Calculated properties

(-111)-oriented monoclinic HfO2 after surface hydroxylation (2.3 × 10¹⁴ terminal and 2.3 × 10¹⁴ bridging OH groups/cm²), surface Hf atom (bonded to 7 O; 1.8 Å below the adsorbate-free surface's top heavy atom) beside reacted SiMe3(OMe) (split into C3H9Si (on O) and CH3O (on Hf)), surface coverage 0.76 nm⁻² | r²SCAN+rVV10 (remark: other products may be lower) | min. Hf-O bond distance 2.06 Å | Hf-O bond length (max) 2.30 Å